First-principles data

When tetragonal AlGaSb2 in P-4m2 is calculated with HSE06 hybrid DFT (remark: doubtful: it includes the strain energy of another functional's geometry), the mixing energy relative to AlSb and GaSb in the F-43m structure is 1.474 meV per atom.